{"compound": "tungsten(IV) oxide (WO2)", "space_group": "Fm-3m", "system": "at 5 GPa", "method": "DFT-PBEsol", "electronic density of states near the Fermi level (within about 0.2 eV) [states/eV per atom]": 1.382, "mean Fermi velocity ⟨v_F⟩ [10⁵ m/s]": 2.140, "G_H [GPa]": 39.40, "Young's modulus (Voigt–Reuss–Hill average) [GPa]": 113.9, "elastic tensor component C11 [GPa]": 365.2, "elastic tensor component C12 [GPa]": 342.7}